Computed values

Q: What does rSCAN give for eta-Sn4Au (Ccce, orthorhombic) (remark: doubtful: the k-mesh, or the interpolation on it, may be too coarse)?
A: The density of states within about 0.2 eV of the Fermi level is 0.398 states/eV per atom.

Q: What does HSE06 hybrid DFT give for NaZn4As3 (R-3m) (+1.6% uniaxial strain along [11-20])?
A: The theoretical band gap is 0.64 eV.

Q: What does r2SCAN+D3(BJ) give for C6H3I2NSe3 (P-1, triclinic) (uniaxially strained by +3% along [010])?
A: The longest distance from I to its first shell of neighbours is 2.107 Å and the mean transverse strain is -0.710 %.

Q: What does PBEsol+DMFT give for Rh5Cr (Cmmm, orthorhombic)?
A: The largest lasting moment of a d shell in the paramagnet is 1.017 μB, the largest instantaneous moment of a d shell is 2.358 μB and the mass enhancement of the quasiparticles is 1.527.